Simulation summary

cubic KPaO3 (Fd-3m); DFT-r2SCAN; volume 19 A^3/atom
orthorhombic NbRuSi (Ima2); DFT-r2SCAN; volume 15 A^3/atom